First-principles data

MVS run on HfTiNbPd (P4mm), (110) surface, 4.6 Å film finished: near-Fermi-level density of states (DOS, window half-width ≈ 0.2 eV) = 1.153 states/eV per atom
optPBE-vdW run on Mg6Si2N (Fm-3m), Co substituting for Mg, 1 in 48 finished: near-Fermi-level density of states (DOS, window half-width ≈ 0.4 eV) = 0.374 states/eV per atom, spin polarization around the Fermi energy = -2.10 %, net spin magnetization integrated over the cell = 1.299 Bohr magnetons, largest atomic spin magnetic moment = 1.040 Bohr magnetons
DFT-PBEsol run on AlZn3Ca (I4mm, no. 107), (100) facet, 4.2 Å thick film finished: E_surf = 1.00 J/m2
SG4 run on Sr2Ba2P2O (I4/mmm, no. 139), (100) facet, 9.6 Å thick film (remark: doubtful: it includes the strain energy of another functional's geometry) finished: E_surf = 0.64 J/m2
DFT-r2SCAN run on AlAgMg2S4 (I-42m, no. 121), Na-for-Mg substitution, 1/10 substitution finished: unit-cell edge length a = 5.745 Å, lattice parameter c = 10.76 Å, average bond length at the dopant site (4 nearest neighbors) = 2.653 Å, volumetric strain based on volume per atom = 1.071 %
DFT-PBEsol run on WNb2TaS8 (Pmm2, no. 25), O-for-S substitution (next to 1 Nb and 2 Ta), 1/16 substitution finished: near-Fermi-level density of states (DOS, window half-width ≈ 0.4 eV) = 0.508 states/eV per atom
DFT-HSE06 run on NiCo5 (P-62m, no. 189), (10-10) facet, 11.1 Å thick film (remark: doubtful: the run may have ended in a false, metastable or unconverged electronic or spin state) finished: total magnetic moment per atom = 1.76 μ_B/atom
DFT (LDA) run on CoIrGe2Si2 (C2/m, no. 12) finished: calculated bandgap energy = 0.00 eV
TASK run on scheelite-type scandium orthovanadate, (001) facet, 13.2 Å thick film finished: IP = 8.17 eV
DFT-HSE06 run on Ga2InY5 (Fmmm, no. 69), Hg-for-In substitution, 1/4 substitution finished: substitution energy E_sub = 0.26 eV
DFT-PBEsol run on Al3AgNi (P3m1, no. 156), neutral Ag monovacancy, supercell of 45 atoms finished: near-Fermi-level density of states (DOS, window half-width ≈ 0.4 eV) = 0.226 states/eV per atom
SG4 run on ordered Sn0.5Ge0.5 (Cm, no. 8), neutral Ge monovacancy (next to 1 Ge and 3 Sn), supercell of 36 atoms finished: near-Fermi-level density of states (DOS, window half-width ≈ 0.4 eV) = 0.245 states/eV per atom
HSE06+D3(BJ) run on MoTaSe4 (Pmma, no. 51), two-dimensional crystal, 1-layer finished: calculated bandgap energy = 0.00 eV
MACE-MPA-0 (machine-learned potential) run on ZnMg2Ba3 (P4/mmm, no. 123) finished: enthalpy of formation = -0.09 eV/atom
DFT-HSE06 run on Ru7Zr4Ge6 (Im-3m, no. 229), neutral Ru monovacancy (12-fold site), supercell of 34 atoms finished: near-Fermi-level density of states (DOS, window half-width ≈ 0.4 eV) = 0.337 states/eV per atom
HISS run on ordered In0.5Al0.5Se (P-1, no. 2), (100) facet, 14.8 Å thick film finished: calculated smallest direct gap = 1.909 eV
HISS run on Sn4AuIr (P4/mmm, no. 123), (101) facet, 15.0 Å thick film (remark: doubtful: it includes the strain energy of another functional's geometry) finished: E_surf = 0.61 J/m2
HSE12 run on SnZrMg (P4/nmm, no. 129), (100) facet, 10.2 Å thick film (remark: doubtful: it includes the strain energy of another functional's geometry) finished: E_surf = 1.37 J/m2
DFT-HSE06 run on Cd3Zr (Pm-3m, no. 221) finished: near-Fermi-level density of states (DOS, window half-width ≈ 0.4 eV) = 0.638 states/eV per atom
DFT (LDA) run on ordered Cd0.5Hg0.5S (P-4m2, no. 115), (100) facet, 18.6 Å thick film (remark: doubtful: it includes the strain energy of another functional's geometry) finished: E_surf = 0.44 J/m2
DFT (LDA) run on AlTaSi, (0001)-oriented slab, ≈11-Å-thick layer finished: electron work function = 4.22 eV
PBEsol+DMFT run on Ni4ScAs2 (P4_2/mnm, no. 136), (001) facet, 3.7 Å thick film finished: largest screened d-shell local moment in the paramagnetic phase = 0.167 Bohr magnetons, largest instantaneous d-shell magnetic moment = 1.005 Bohr magnetons, effective mass enhancement = 1.657
DFT-PBEsol run on Ga6ScY2 (P6/mmm, no. 191) finished: calculated bandgap energy = 0.00 eV
DFT-r2SCAN run on Cu3Au2Pd3 (Pmmm, no. 47), Pt-for-Pd substitution (site 2 of 3), 1/12 substitution finished: substitution energy E_sub = 0.07 eV
DFT-HSE06 run on Pt4CoV5 (P4/mmm, no. 123), (110) facet, 7.5 Å thick film (remark: doubtful: it includes the strain energy of another functional's geometry) finished: E_surf = 2.89 J/m2
DFT-r2SCAN run on Sn4Cu4Pd3Ni5 (Pmmm, no. 47) finished: mean interatomic distance between nickel and its 12 nearest neighbouring atoms = 2.701 Å
AM05 run on Sn3Au2 (R-3c, no. 167), (10-11) facet, 11.7 Å thick film finished: calculated bandgap energy = 0.00 eV
DFT-r2SCAN run on Cu2Ag7 (P-1, no. 2), (100) facet, 9.3 Å thick film finished: E_surf = 1.13 J/m2
DFT-r2SCAN run on Al2Cu4HfCa (P-6m2, no. 187), Ti-for-Hf substitution, 1/4 substitution finished: near-Fermi-level density of states (DOS, window half-width ≈ 0.4 eV) = 0.422 states/eV per atom
DFT-PBEsol run on magnesium indium selenide (MgIn2Se4) (Fd-3m, no. 227), neutral interstitial Mg, 28-atom supercell, referenced to the pure elements finished: energy of formation = -0.32 eV
DFT-r2SCAN run on Ni3Cu2Ga (Cmmm), neutral Ga-on-Cu antisite, 36-atom cell finished: near-Fermi-level density of states (DOS, window half-width ≈ 0.4 eV) = 0.564 states/eV per atom
DFT-HSE06 run on In5Rh2Ba (Immm, no. 71) (remark: doubtful: it includes the strain energy of another functional's geometry) finished: enthalpy of formation = -0.56 eV/atom